* ScInGaN3 [C2], neutral In-on-Ga antisite (site 2 of 2), 36-atom cell, from the pure elements: AM05 (remark: doubtful: it includes the strain energy of another functional's geometry) defect formation energy 0.67 eV
* CaHfV2O8 [I-4m2, No. 119], neutral v_V defect (site 1 of 2), 36-atom cell, from the pure elements: PBEsol defect formation energy 12.80 eV
* K2Zn3O4 [C2/c, No. 15], neutral V_O defect (site 1 of 2), 36-atom cell, from the pure elements: r2SCAN+rVV10 defect formation energy 4.13 eV
* Ca2Au3Zn4Al [P-4m2, No. 115], neutral Al_Au defect (5-fold site), 30-atom cell, from the pure elements: SCAN+rVV10 (remark: doubtful: it includes the strain energy of another functional's geometry) defect formation energy 1.34 eV
* LaCuGa [P31m, No. 157], neutral H_i defect, 27-atom cell, from the pure elements: LDA (remark: doubtful: it includes the strain energy of another functional's geometry) defect formation energy -0.75 eV
* Zr2VTe6, neutral Te vacancy (next to 1 V and 2 Zr) in a sheet, 27-atom cell, from the pure elements: r2SCAN defect formation energy 1.64 eV
* Hf6NbC7 [R-3m, No. 166], neutral V_Hf defect (site 1 of 3), 42-atom cell, from the pure elements: PBEsol defect formation energy 8.50 eV
* Ta2Nb4As3P3 [Imm2], neutral As vacancy (site 1 of 3), 48-atom cell, from the pure elements: r2SCAN+SOC (remark: doubtful: it includes the strain energy of another functional's geometry) defect formation energy 4.09 eV
* La6SnGe [P4/mmm, No. 123], neutral V_Ge defect, 32-atom cell, from the pure elements: HSE06 (remark: doubtful: it includes the strain energy of another functional's geometry) defect formation energy 3.14 eV
* CdIn2SnO6 [R3, No. 146], neutral Cd_In defect (site 2 of 2), 30-atom cell, from the pure elements: r2SCAN defect formation energy 3.18 eV
* Ti3MoAl2 [P-3m1, No. 164], neutral Ti_Mo defect, 54-atom cell, from the pure elements: PBEsol defect formation energy 0.76 eV
* UV2 [Fd-3m, No. 227], neutral v_V defect, 24-atom cell, V-rich: PBEsol+SOC defect formation energy -0.12 eV
* YScAuAg [F-43m, No. 216], neutral Sc_Au defect, 32-atom cell, from the pure elements: PBEsol defect formation energy 2.24 eV
* BaMnZnF6 [P312, No. 149], neutral V_F defect, 27-atom cell, from the pure elements: PBEsol defect formation energy 5.08 eV
* Ag2GaSnSe4 [I-4, No. 82], neutral V_Ag defect (site 2 of 2), 40-atom cell, from the pure elements: r2SCAN defect formation energy -0.29 eV
* Ti5Pd [P4/mmm, No. 123], neutral Ti_i defect, 24-atom cell, Ti-rich: SOGGA (remark: doubtful: it includes the strain energy of another functional's geometry) defect formation energy 2.50 eV
* Pt2NiCuAl2 [R3m], neutral H interstitial, 24-atom cell, from the pure elements: vdW-DF2 (remark: doubtful: it includes the strain energy of another functional's geometry) defect formation energy 0.72 eV
* AlB3P4 [R3m, No. 160], neutral B_P defect (site 3 of 4), 32-atom cell, from the pure elements: HSE06 (remark: doubtful: it includes the strain energy of another functional's geometry) defect formation energy 1.48 eV
* ZnGa2O4 [Imma], neutral Zn vacancy, 28-atom cell, from the pure elements: PBEsol defect formation energy 5.40 eV
* HfTiNi2Cu2In2 [P-4m2], neutral Ti-on-Hf antisite, 32-atom cell, from the pure elements: PBEsol defect formation energy 0.25 eV
* ZrTa3C4 [R-3m, No. 166], neutral V_Ta defect (site 1 of 2), 32-atom cell, from the pure elements: PBEsol defect formation energy 5.85 eV
* V6RhCo [Pm-3, No. 200], neutral v_Rh defect, 32-atom cell, from the pure elements: PBEsol defect formation energy 4.56 eV
* ScIrAu2 [P4/mmm, No. 123], neutral V_Au defect, 32-atom cell, from the pure elements: r2SCAN defect formation energy 1.53 eV
* WMo3 [Pm-3n, No. 223], neutral Mo_W defect, 32-atom cell, W-rich: r2SCAN defect formation energy -0.10 eV
* La2RuPt3As4 [P-4m2, No. 115], neutral La_Pt defect (4-fold site), 30-atom cell, from the pure elements: HSE06 (remark: doubtful: it includes the strain energy of another functional's geometry) defect formation energy 1.78 eV
* Ga7AlP4As4 [R3m, No. 160], neutral Ga_P defect (site 4 of 4), 48-atom cell, from the pure elements: PBEsol defect formation energy 2.30 eV
* NaPd3Si2 [Imm2, No. 44], neutral V_Na defect (site 1 of 2), 36-atom cell, from the pure elements: r2SCAN defect formation energy 1.72 eV
* Tl2Fe3S4 [C2/m, No. 12], neutral Fe_Tl defect, 36-atom cell, from the pure elements: r2SCAN (remark: doubtful: the cells may be in different spin or electronic states, so their differences needn't come from the stated change) defect formation energy -4.14 eV
* La3Au8In3 [P-1, No. 2], neutral V_Au defect (5-fold site), 28-atom cell, from the pure elements: r2SCAN (remark: doubtful: it includes the strain energy of another functional's geometry) defect formation energy 0.66 eV
* TiRh7 [Fm-3m], neutral Rh-on-Ti antisite, 32-atom cell, Ti-rich: WC (remark: doubtful: it includes the strain energy of another functional's geometry) defect formation energy 3.29 eV
* Ba3CaSe4 [P4/mmm], neutral Ba vacancy (site 1 of 2), 32-atom cell, from the pure elements: SevenNet-l3i5 (machine-learned potential) defect formation energy 4.51 eV
* NaLa2TlTe4 [P2/m, No. 10], neutral Cu_i defect, 32-atom cell, from the pure elements: r2SCAN+SOC (remark: doubtful: it includes the strain energy of another functional's geometry) defect formation energy 1.44 eV